Simulation summary

PBE predicts that a magnesium-for-gallium substitution in GaBP2 (space group P-4m2, no. 115) (1 in 8) has a unit-cell parameter a of 3.485 angstrom, a cell parameter along the c axis of 5.268 angstrom, an avg. dopant–NN distance (4 neighbors) of 2.403 angstrom and a change in cell volume per atom of 0.578 %. PBE gives Ta2O5 (space group C2/m, no. 12) a unit-cell parameter a of 8.672 angstrom, a lattice constant b of 6.742 angstrom and a cell parameter along the c axis of 5.928 angstrom. PBEsol predicts that SnGe3 (space group P6_3mc, no. 186) has a unit-cell parameter a of 4.166 angstrom and a cell parameter along the c axis of 13.68 angstrom. PBE+D3(BJ) gives a zinc-for-gallium substitution (site 4 of 4) in Ga4SeS3 (space group P3m1, no. 156) (25% Zn) a unit-cell parameter a of 3.703 angstrom, a cell parameter along the c axis of 14.96 angstrom, an avg. dopant–NN distance (4 neighbors) of 2.306 angstrom and a change in cell volume per atom of -0.037 %. PBEsol gives Ga6P3AsSb2 (space group Pm, no. 6) a unit-cell parameter a of 7.000 angstrom, a lattice constant b of 4.028 angstrom and a cell parameter along the c axis of 9.854 angstrom. r2SCAN gives Si substituting for In (next to 1 As and 3 Sb) in In2AlGaSb3As (space group P1) (1 in 8) a unit-cell parameter a of 4.405 angstrom, a lattice constant b of 7.611 angstrom, a cell parameter along the c axis of 7.609 angstrom, an avg. dopant–NN distance (4 neighbors) of 2.574 angstrom and a change in cell volume per atom of -0.732 %. PBEsol gives Sn2GeSiO8 (space group C2, no. 5) a unit-cell parameter a of 7.004 angstrom, a lattice constant b of 6.991 angstrom and a cell parameter along the c axis of 7.677 angstrom. PBEsol gives GeC (space group R3m, no. 160) a unit-cell parameter a of 3.223 angstrom and a cell parameter along the c axis of 39.59 angstrom. PBEsol gives N substituting for O (site 5 of 8) in SiO2 (space group P1) (6.25% N) a unit-cell parameter a of 4.956 angstrom, a lattice constant b of 7.080 angstrom, a cell parameter along the c axis of 7.186 angstrom, an avg. dopant–NN distance (2 neighbors) of 1.688 angstrom and a change in cell volume per atom of 0.830 %. r2SCAN gives zinc-blende SnGe a unit-cell parameter a of 6.127 angstrom, a mass density of 5.526 g/cm^3, a nearest-neighbor distance averaged over all atoms of 2.653 angstrom and an avg. distance from Sn to its 4 NNs of 2.653 angstrom. PBE+D3(BJ) predicts that As substituting for S in VMoS2Te2 (space group P-6m2) (25% As) has a unit-cell parameter a of 3.329 angstrom, a cell parameter along the c axis of 12.43 angstrom, an avg. dopant–NN distance (3 neighbors) of 2.545 angstrom and a change in cell volume per atom of 1.102 %. r2SCAN predicts that a sulfur-for-nitrogen substitution (site 4 of 4) in Mg2GeSiN4 (space group Pc, no. 7) (1 in 16) has a unit-cell parameter a of 5.200 angstrom, a lattice constant b of 6.594 angstrom, a cell parameter along the c axis of 5.436 angstrom, an avg. dopant–NN distance (4 neighbors) of 2.298 angstrom and a change in cell volume per atom of 4.574 %. PBEsol predicts that an aluminum-for-zinc substitution (site 4 of 5) in Zn5S4Se (space group Cm, no. 8) (1 in 15) has a unit-cell parameter a of 12.77 angstrom, a lattice constant b of 3.862 angstrom, a cell parameter along the c axis of 9.409 angstrom, an avg. dopant–NN distance (4 neighbors) of 2.298 angstrom and a change in cell volume per atom of 1.629 %. r2SCAN gives Ni4GeSi3 (space group Pmm2, no. 25) (remark: doubtful: the k-mesh, or the interpolation on it, may be too coarse) a unit-cell parameter a of 3.275 angstrom and a lattice constant b of 6.110 angstrom. When PdSe2 (distorted pyrite-type orthorhombic, Pbca) is measured, the density is 6.77 g/cm³. PBEsol gives 1T-PdSe2 (space group P-3m1, no. 164) a unit-cell parameter a of 3.752 angstrom, a cell parameter along the c axis of 4.724 angstrom, a mass density of 7.621 g/cm^3, a nearest-neighbor distance averaged over all atoms of 2.516 angstrom and an avg. distance from Se to its 3 NNs of 2.516 angstrom. r2SCAN predicts that a tin-for-arsenic substitution (site 3 of 3) in Ga2AsSb (space group Pmm2, no. 25) (16.7% Sn) has a unit-cell parameter a of 4.190 angstrom, a lattice constant b of 4.189 angstrom, a cell parameter along the c axis of 17.92 angstrom, an avg. dopant–NN distance (4 neighbors) of 2.610 angstrom and a change in cell volume per atom of 1.949 %.